First-principles data

formula	symmetry	system	method	remark	electron affinity [eV]
W4S3O5	Cm	sheet, 2 layers	PBE+D3(BJ)	doubtful	3.81
rock-salt MgS(110)	-	11.0 Å film	r2SCAN+D3(BJ)	-	2.96